DFT results

a Si dangling bond (backed by three C) near the interface of SiO2 on the polar faces of 4H-SiC, 0.8 Å into the 4H-SiC from interface 1, the Si face, (0001), of 4H-SiC against SiO2, total charge 0, reaction: Si-H → bare Si + H in a nearby bond by hybrid DFT (HSE06) (remark: one path at one site in one model; the bonds that change differ from those named; an end point may not be fully relaxed; the reactants have a lower arrangement; this method missed its lab check) => energy of the initial state relative to the neutral passivated site alone 0.06 eV
threefold-coordinated As with a dangling bond, bonded to one As, one Ga and one In, near the interface of Al2O3 on the As-terminated In0.5Ga0.5As(001) surface, 1.4 Å into the In0.5Ga0.5As from interface 2, the lower As-terminated (001) face of In0.5Ga0.5As against Al2O3, total charge 0, reaction: As-H → bare As + H in a nearby bond by hybrid DFT (HSE06) (remark: one path at one site in one model; the bonds that change differ from those named; the reactants have a lower arrangement; not checked against measurements) => energy of the initial state relative to the neutral passivated site alone 0.33 eV